First-principles data

- Mg3ZnO4 (P4/mmm, #123): PBEsol volume 9.5 Å³ per atom
- In4Al2N3Sb3 (P3m1, #156): vdW-DF2 volume 25.3 Å³ per atom
- Te2As2S (R-3m): r2SCAN+D4 volume 25.7 Å³ per atom
- MgCd3Te4 (Pmm2, #25): PET-MAD-S 1.6+D3(BJ) (machine-learned potential) volume 34.1 Å³ per atom